{"compound": "Al2GaPAs2", "space_group": "I-4m2, no. 119", "method": "PBEsol", "cell parameter a [Å]": 3.966, "unit-cell edge length c [Å]": 16.77, "crystal density [g cm⁻³]": 3.835, "mean nearest-neighbor separation [Å]": 2.417, "distance from arsenic to the closest atom in its first coordination shell [Å]": 2.444, "first-shell As bond distance (max.) [Å]": 2.445}